Computed values

Within r2SCAN (on a learned potential's structures, which DFT didn't relax again where its forces were small, with any size correction from that potential's own relaxations), La2Sn2O7 pyrochlore (ion: Cu, by: interstitial, directions: 1) is found to have a migration barrier for interstitial Cu along the easiest path of 1.63 eV.
CaZrO3 in R3c was studied in r2SCAN (on a learned potential's structures, which DFT didn't relax again where its forces were small, with any size correction from that potential's own relaxations), where its migration barrier for interstitial Cu along the easiest path equals 0.933 eV.